First-principles data

[evGW0@r2SCAN] tetragonal SrSe3 in P-42_1m, no. 113, lattice fixed to that of SrS3: computed minimum direct band gap = 2.332 eV
[DFT (PBEsol)] monoclinic PbBa2SrTeSe3 in Pm, no. 6: computed minimum direct band gap = 1.937 eV
[mBJ] tetragonal ordered CsMg0.5Cd0.5As in P-4m2, no. 115: computed minimum direct band gap = 1.456 eV
[evGW@r2SCAN] orthorhombic Hg2MgS3 in Cmc2_1, no. 36: computed minimum direct band gap = 1.951 eV
[HSEsol] orthorhombic K4FrBr5 in Immm, no. 71, +3.6% strain along the [010] axis, no transverse cell relaxation: computed minimum direct band gap = 5.113 eV
[evGW0@r2SCAN] monoclinic ZnCd2O3 in Cc, no. 9: computed minimum direct band gap = 0.624 eV
[r2SCAN+D3(BJ)+SOC] Mo4Se5STe2 in P1: computed minimum direct band gap = 1.182 eV
[DFT (PBEsol)] trigonal SnCdMgS3 in P3m1, no. 156, (11-20) in-plane biaxial strain of -0.5%: computed minimum direct band gap = 1.073 eV